DFT results

PdMoHf2 in No. 123; r²SCAN; density of states within about 0.2 eV of the Fermi energy: 0.643 states/eV per atom; average vF: 4.396 10⁵ m/s; intraband plasma frequency ωp (isotropic average): 4.736 eV; ωp (basal plane): 4.972 eV; c-axis Drude plasma frequency: 4.224 eV; ⟨ρλ⟩ (orientational average): 11.99 10⁻¹⁶ Ω m²
SnTeH2 in No. 166; TM; density of states within about 0.2 eV of the Fermi energy: 0.390 states/eV per atom
NiLaCa in No. 107; BLYP; density of states within about 0.2 eV of the Fermi energy: 1.162 states/eV per atom
Ni5GaAs in P4/mmm; HSE06; density of states within about 0.2 eV of the Fermi energy: 0.106 states/eV per atom
PtNi5 in Cmmm, on the lattice of CoNi5; HSEsol; density of states within about 0.2 eV of the Fermi energy: 0.319 states/eV per atom; spin polarisation near the Fermi level: -32.13 %; maximum spin magnetic moment on a single atom: 1.028 μ_B
In3BiTe6 in No. 160; LDA; density of states within about 0.2 eV of the Fermi energy: 0.324 states/eV per atom
TiZrNSe in No. 187; WC; density of states within about 0.2 eV of the Fermi energy: 0.427 states/eV per atom
Lu2RuNi3 in R-3m, -2.4% biaxial strain in the (10-10) plane; r²SCAN+rVV10+SOC; density of states within about 0.2 eV of the Fermi energy: 0.878 states/eV per atom
Al3CoSc3Ge2 in No. 189, +1% (10-10) biaxial strain; r²SCAN; density of states within about 0.2 eV of the Fermi energy: 0.298 states/eV per atom; E_strain: 2.533 meV atom⁻¹; average in-plane normal stress (+ tensile, − compressive): 2.345 GPa
Zn2Au2Pd in No. 166, P = 1.5 GPa; LAK; density of states within about 0.2 eV of the Fermi energy: 0.211 states/eV per atom
SrBa2SiCl2 in No. 71; r²SCAN; density of states within about 0.2 eV of the Fermi energy: 0.139 states/eV per atom
NbWSe4 in Cm, on the lattice of NbWTe4; LDA; density of states within about 0.2 eV of the Fermi energy: 0.580 states/eV per atom
ZnSbP in No. 24, using the ZnAsP cell parameters; vdW-DF3-opt2; density of states within about 0.2 eV of the Fermi energy: 0.010 states/eV per atom
Hf4CN3 in No. 123; mBEEF; density of states within about 0.2 eV of the Fermi energy: 0.256 states/eV per atom
Ca2Cu3 in P-3m1; WC; density of states within about 0.2 eV of the Fermi energy: 0.539 states/eV per atom
WNbSiC3 in No. 156, (10-10)-plane biaxial strain: +1.6%, cell clamped out of plane; PBEsol; density of states within about 0.2 eV of the Fermi energy: 0.449 states/eV per atom; E_strain: 10.40 meV atom⁻¹; average in-plane normal stress (+ tensile, − compressive): 8.232 GPa
SnCu2Sb in No. 160; MS1; density of states within about 0.2 eV of the Fermi energy: 0.407 states/eV per atom; average vF: 9.628 10⁵ m/s
TaPt in Cmcm, +1.5% biaxial strain in the (010) plane; r²SCAN; density of states within about 0.2 eV of the Fermi energy: 0.731 states/eV per atom; average vF: 3.469 10⁵ m/s; E_strain: 8.750 meV atom⁻¹; average in-plane normal stress (+ tensile, − compressive): 5.604 GPa
RuAu3 in Pm-3m; PBEsol+SOC (remark: doubtful); density of states within about 0.2 eV of the Fermi energy: 1.336 states/eV per atom
Pb2Cd3ZnSr2Si2 in No. 5; PBEsol; density of states within about 0.2 eV of the Fermi energy: 0.377 states/eV per atom
YZrZn4 in F-43m; r²SCAN; density of states within about 0.2 eV of the Fermi energy: 1.114 states/eV per atom
Sn4Cu2In in No. 166, +2% (11-20) biaxial strain; mBEEF; density of states within about 0.2 eV of the Fermi energy: 0.395 states/eV per atom
MgNiP in P63/mmc; PBEsol; density of states within about 0.2 eV of the Fermi energy: 0.557 states/eV per atom; GH: 41.33 GPa; E_VRH: 109.7 GPa; elastic stiffness c11: 252.6 GPa; elastic stiffness c12: 118.8 GPa; elastic stiffness c13: 55.63 GPa
Ag2IrHf in No. 123; rSCAN; density of states within about 0.2 eV of the Fermi energy: 0.748 states/eV per atom; average vF: 3.651 10⁵ m/s